DFT results

Calculations on AlZnCu₆Sr₂ (space group #12) with r²SCAN yield a quadrupole coupling size (Zn) of 21.2 MHz, a highest NQR line (Zn) of 6.35 MHz, a field gradient Vzz (Al) of -2.32 ×10²¹ V/m², a field gradient's asymmetry (Al) of 0.42, a quadrupole coupling size (Al) of 8.22 MHz and a highest NQR line (Al) of 2.39 MHz. With r²SCAN+rVV10, we obtain for TlBr₂F (space group #12) a mean Bader charge (Tl) of 1.39 e, a mean Bader charge (Br) of -0.35 e and a mean Bader charge (F) of -0.69 e. Calculations on KSrMoCl6 (space group P-31c) with r²SCAN+U+rVV10 yield an electron density of states mass of 14 m_e, an effective density of conduction states at 300 K of 1.3e+21 per cm³, a distance to the next conduction band of its spin of 0.00 eV, a distance to the conduction bottom of the other spin of 0.40 eV, a hole mass of 5.9 m_e and a hole density of states mass of 8.7 m_e. With r²SCAN+rVV10, we obtain for InPo (space group #160) an interband ε2 (0.5 eV) of 1.6, an interband ε2 (0.75 eV) of 1.3, an interband ε2 (1 eV) of 1.5, an interband ε2 (1.25 eV) of 1.8, an interband ε2 (1.5 eV) of 2.1 and an interband ε2 (2 eV) of 4.2. With r²SCAN, we obtain for Nb₄Ta₂Ti₅ (space group #12) an elastic constant (C44) of 32.5 GPa, an elastic constant (C55) of 24.0 GPa, an elastic constant (C66) of 35.6 GPa, an elastic constant (C15) of 1.6 GPa, an elastic constant (C25) of 0.8 GPa and an elastic constant (C35) of 0.2 GPa. Calculations on PbSn(PO4)2 (space group P21/c) with r²SCAN yield an electron effective mass of 1.70 electron masses. Calculations on SnTi₃ (space group #59) with r²SCAN yield a formation energy of -0.3 eV per atom. With r²SCAN+rVV10, we obtain for ReBr4 (space group C2/m) an energy above hull of 14 meV/atom, a cohesive energy of 3.16 eV/atom, a density of 6.29 g/cm³ and a formation energy with spin-orbit coupling of -0.365 eV/atom. In the lab, ReBr4 (phase not stated) shows a density of 5.47 g/cm³. With r²SCAN, we obtain for Co₃₀Lu₆P₁₉ (space group #174) a states at the Fermi level of 0.32 per eV per atom. Calculations on Bi₂PtTi₄ (space group #140) with r²SCAN yield a states at Fermi level with spin-orbit coupling of 0.56 per eV per atom. Calculations on Ta₂PbBa₃O₉ (space group #164) with r²SCAN yield a field gradient Vzz (Pb) of -11.5 ×10²¹ V/m², a field gradient's asymmetry (Pb) of 0.00, a field gradient Vzz (Ta) of 9.02 ×10²¹ V/m², a field gradient's asymmetry (Ta) of 0.00, a quadrupole coupling size (Ta) of 691 MHz and a highest NQR line (Ta) of 148 MHz. With r²SCAN+rVV10, we obtain for C₈H₇NdO₉ (space group #2) (remark: 4f levels left out) a calculated least direct gap slope with log volume of 1.12 eV and a hydrostatic bulk modulus of 38.7 GPa. With r²SCAN+rVV10, we obtain for PrCe₃Rb₄S₈ (space group #166) a mean Bader charge (Rb) of 0.80 e, a mean Bader charge (Ce) of 1.89 e, a mean Bader charge (Pr) of 1.97 e and a mean Bader charge (S) of -1.35 e. Calculations on Cu2AlSeS2 (space group Cc) with r²SCAN yield an elastic constant (C11) of 126 GPa, an elastic constant (C12) of 61.3 GPa, an elastic constant (C13) of 56.7 GPa, an elastic constant (C22) of 131 GPa, an elastic constant (C23) of 51.9 GPa and an elastic constant (C33) of 137 GPa. Calculations on PtPd₆Ge₂ (space group #166) with r²SCAN yield a resistivity times mean free path along worst axis of 26.9 ×10⁻¹⁶ Ω m². With r²SCAN+rVV10, we obtain for Be₂BiCsBr₈ (space group #148) a nearest neighbours (Be–Br) of 2.09 Å, a nearest neighbours (Bi–Br) of 2.88 Å and a nearest neighbours (Cs–Br) of 3.81 Å. With r²SCAN, we obtain for SrAl₂S₄ (strontium thioaluminate) (space group #97) a formation energy of -1.7 eV per atom. Calculations on GaHgMg₂Li₄ (space group #115) with r²SCAN yield a wavelength (dip in reflectance) of 580 nm and a reflectance (dip in reflectance) of 18 %. Calculations on NiRhTe4 (space group C2/m) with r²SCAN+rVV10 yield a states at the Fermi level of 0.37 per eV per atom. With r²SCAN+rVV10, we obtain for C12H28Br12Cu6N4Pb (space group R-3) an electrons per atom (filled shells, N 2p) of 2.7, a band centre from the valence band top (filled shells, N 2p) of -8.67 eV, an electrons per atom (filled shells, H 1s) of 0.6, a band centre from the valence band top (filled shells, H 1s) of -7.24 eV, an electrons per atom (filled shells, Pb 6s) of 2.0 and a band centre from the valence band top (filled shells, Pb 6s) of -7.49 eV. With r²SCAN+rVV10, we obtain for ReHg₂O₅ (space group #2) an electrons per atom (filled shells, Hg 5d) of 9.8, a band centre from the valence band top (filled shells, Hg 5d) of -5.25 eV, an electrons per atom (filled shells, Re 5d) of 3.9, a band centre from the valence band top (filled shells, Re 5d) of -5.25 eV, an electrons per atom (filled shells, O 2p) of 4.8 and a band centre from the valence band top (filled shells, O 2p) of -3.09 eV. Calculations on Co2VSi (space group P4/mmm) with r²SCAN yield a mean interband ε2 from 800 to 2500 nm of 30. With r²SCAN+rVV10, we obtain for CdSrBaAsP (space group #36) a calculated least direct gap of 1.06 eV. With r²SCAN, we obtain for the 119Sn Mössbauer spectrum of Sn₅Mg₉ (space group #148) a mean isomer shift against CaSnO3 or SnO2 of 1.91 mm/s. With r²SCAN, we obtain for TlCdMgEu (space group #216) an interband ε2 (3 eV) of 11 and an interband ε2 (5 eV) of 3.6. With r²SCAN+U shifted to the HSE06 gap, we obtain for Sr2MnHfO6 (space group Fm-3m) an onset of direct absorption at 10 per μm of 4.00 eV, a direct absorption at 589 nm of 0.00 per μm and an efficiency of an ideal solar cell 0.5 μm thick by direct absorption of 0.1 %. With r²SCAN, we obtain for Ga₇Ni₂Y₂Ge (space group #107) an absorption of a small sphere in water (400 to 700 nm) of 12 μm²/μm³ and an absorption of a small sphere in water (700 to 1350 nm) of 4.6 μm²/μm³. With r²SCAN, we obtain for Co₃ScB₂ (space group #191) a Curie Weiss temperature of 78 K. Calculations on PdV2Se2S4 (space group C2/m) with r²SCAN+rVV10 yield a permittivity at 633 nm (ε1) of 11 and a permittivity at 633 nm (ε2) of 12. Calculations on Cu₂Ni₄Mo (space group #65) with r²SCAN yield a mean Bader basin volume (Mo) of 13.0 Å³, a mean Bader basin volume (Ni) of 11.3 Å³ and a mean Bader basin volume (Cu) of 11.2 Å³. Calculations on BiPd₆Ca (space group #123) with r²SCAN yield a formation energy of -0.4 eV per atom. With r²SCAN, we obtain for GaCu₃ (space group #194) a mean Bader charge (Cu) of -0.08 e and a mean Bader charge (Ga) of 0.23 e.